MGGAC gives GeIBr2 (C2/m) (at 3 GPa) a hole effective mass (harmonic mean over directions) of 1.666 m_e.
hybrid DFT (HSE06) predicts that RbKAuP (P21/m) (remark: doubtful) has a hole effective mass (harmonic mean over directions) of 1.573 m_e.